rhombohedral Ir2 Sc4 Si1 (space group R-3m) | r2SCAN | principal EFG component Vzz at the Ir site -6.53 ×10²¹ V/m² | electric field gradient asymmetry η at the iridium nucleus 0.00 | absolute value of the nuclear quadrupole coupling constant of iridium 129 MHz | maximum iridium nuclear quadrupole resonance (NQR) frequency 64.4 MHz
tetragonal Au4 Ir1 Sc5 (space group P4/mmm) | r2SCAN | principal EFG component Vzz at the Ir site -1.97 ×10²¹ V/m² | electric field gradient asymmetry η at the iridium nucleus 0.00 | absolute value of the nuclear quadrupole coupling constant of iridium 38.8 MHz | maximum iridium nuclear quadrupole resonance (NQR) frequency 19.4 MHz
orthorhombic Al5 La1 Pt2 (space group Immm) | r2SCAN | principal EFG component Vzz at the Pt site 2.06 ×10²¹ V/m² | electric field gradient asymmetry η at the platinum nucleus 0.03
orthorhombic Ca1 Ce2 Pb3 Pt2 Rh1 (space group Amm2) | r2SCAN | principal EFG component Vzz at the Pt site 41.3 ×10²¹ V/m² | electric field gradient asymmetry η at the platinum nucleus 0.21
orthorhombic Ca2 Ge2 Pt1 Si1 (space group Fmmm) | r2SCAN | principal EFG component Vzz at the Pt site 35.5 ×10²¹ V/m² | electric field gradient asymmetry η at the platinum nucleus 0.05 | electric field gradient asymmetry η at the germanium nucleus 0.61
Zr3PtAu2Al3 (space group P-62m) | r2SCAN | principal EFG component Vzz at the Pt site -9.37 ×10²¹ V/m² | electric field gradient asymmetry η at the platinum nucleus 0.00
trigonal Cs1 F6 Ir1 Tl1 (space group P312) | r2SCAN | principal EFG component Vzz at the Ir site 44.8 ×10²¹ V/m² | electric field gradient asymmetry η at the iridium nucleus 0.00 | absolute value of the nuclear quadrupole coupling constant of iridium 884 MHz | maximum iridium nuclear quadrupole resonance (NQR) frequency 442 MHz | electric field gradient asymmetry η at the fluorine nucleus 0.25
orthorhombic Au1 Fe1 Ni1 (space group Imm2) | r2SCAN | principal EFG component Vzz at the Au site -10.9 ×10²¹ V/m² | electric field gradient asymmetry η at the gold nucleus 0.69 | absolute value of the nuclear quadrupole coupling constant of gold 144 MHz | maximum gold nuclear quadrupole resonance (NQR) frequency 77.8 MHz